Within rev-vdW-DF2, Pt-doped Ir(111) (one substitutional Pt in the topmost layer) is found to have a z(Pt) − z(top atoms of clean surface) of 0.10 Å, an off-site displacement of Pt of 0.10 Å, a minimum Pt–Ir interatomic distance of 2.76 Å, a QTAIM charge of Pt of -0.20 e and a Δr_max (host atoms) of 0.03 Å. Within r2SCAN+rVV10, an O vacancy near the interface of monoclinic HfO2 with its (001) face on amorphous SiO2 (6.0 Å into the amorphous SiO2 from interface 1, total charge 0, reaction: Si-Si + H2 → Si-H + H-Si) (remark: one path at one site in one model; an end point may not be fully relaxed; not checked against measurements) is found to have an energy of the transition state with respect to the neutral site plus free H2 of 2.42 eV and a final-state energy, EFS, with the bare neutral site and H2 in the gas phase as the energy zero of -0.09 eV. Within r2SCAN+rVV10//rev-vdW-DF2, the (10-11) surface of WAl5 [P6322] (outer planes as cut: Al/Al/Al/W at depths of 0.0/0.3/0.7/1.0 Å) (remark: not checked against measurements; the surface reconstructs far from this termination) is found to have an E_surf (at mid-range chemical potentials) of 2.0 J/m². Within r2SCAN+rVV10, zinc- and silicon-codoped wurtzite GaN, with 16.7% and 16.7% of cation sites occupied, respectively ((0001)-oriented film at +2% biaxial strain, single Ga32Zn8Si8N48 special quasirandom structure) is found to have an average effective coordination number of Ga of 3.9, an average bond length of Ga of 1.953 Å, an average effective coordination number of Zn of 3.8, an average bond length of Zn of 2.029 Å, an average effective coordination number of Si of 3.9 and an average bond length of Si of 1.785 Å.